Within LDA, Ce-alloyed polar Pca2₁ HfO2 with Ce on 6.25% of cation sites ((111) film at +2% biaxial strain, one quasi-random Hf30Ce2O64 cell) (remark: not checked against measurements) is found to have a cell parameter a of 5.243 Å, a b-axis length of 5.051 Å and a c lattice parameter of 5.061 Å.

Within LDA, anatase TiO2 with 1 Be for Ti and 1 W for Ti in 8 formula units (lowest arrangement found, stress-free, space group P1, the ideal anatase cell's axes a ≤ b) (remark: not checked against measurements) is found to have a lattice parameter along the a axis of 3.729 Å, a cell length b of 3.748 Å, a unit cell parameter c of 9.484 Å, a volume per f.u. of 33.14 Å^3 and a largest absolute difference between a cell angle and 90° of 0.3 °.

zb-Ga0.75Sc0.25N:Gd with Gd on 2.08% of cation sites (stress-free, one quasi-random Ga35Sc12GdN48 cell) was studied in PBEsol (remark: not checked against measurements), where its cell parameter a equals 4.602 Å.

Within PBEsol, Pca2₁ HfO2 with Ba on 6.25% and Mo on 6.25% of the cation sites (stress-free, one quasi-random Hf28Ba2Mo2O64 cell) (remark: not checked against measurements) is found to have a cell parameter a of 5.268 Å, a b-axis length of 5.076 Å and a c lattice parameter of 5.101 Å.